Calculated properties

Ta3WRu2, (101) film, about 9 Å thick ({310} on the underlying cubic axes)
functional: PBEsol
near-Fermi-level density of states (DOS, window half-width ≈ 0.2 eV): 0.860 states/eV per atom

Li2CaAg2P2 (space group R-3m), (11-20) surface, 10.6 Å film
functional: HSE06
E_vac − E_VBM: 4.46 eV